Calculated properties

At the HISS level, Ru on Zr's site in monoclinic ZrO2 (space group P21/c) (net spin 1 μB at charge -1 and 0 μB at charge -2) (remark: the host also self-traps holes; such values missed their lab check) shows a full width at half maximum of the emission band at 0 K for hole capture at charge -2 of 0.56 eV.
According to HSE06, an O vacancy defect next to Nb at the Hf position in baddeleyite-type HfO2 (4-fold Hf-coordinated O site, mean distance 2.20 Å, total magnetic moment 1 μB for q = -2 and 2 μB for q = -3, metastable configuration for q = -3) (remark: one charge would lose its carrier to a band; the host also self-traps holes; such values missed their lab check) has a full width at half maximum of the emission band at 0 K for hole capture at charge -3 of 0.44 eV.
At the HSE06 level, an interstitial Ir atom in β-Si3N4 (space group P6_3/m) (total magnetic moment 2 μB for q = +1 and 1 μB for q = 0) (remark: such values missed their lab check) shows a free-to-bound emission linewidth at 0 K (electron capture in charge state +1) of 0.40 eV and a full width at half maximum of the emission band at 0 K for hole capture at charge 0 of 0.48 eV.
At the DD-r²SCAN level, N on O's site next to a vacancy of O in InGaZnO4 (space group P2/m) (with its cations ordered, on the O site with 2 Ga + 2 Zn neighbours at a mean 1.99 Å and the O site with 2 Ga + 2 Zn neighbours at a mean 1.99 Å, net spin 1 μB at charge +2 and 0 μB at charge +1, in a metastable form at charge +2) (remark: the pair isn't bound at some charges; such values missed their lab check) shows a free-to-bound emission linewidth at 0 K (electron capture in charge state +2) of 0.50 eV.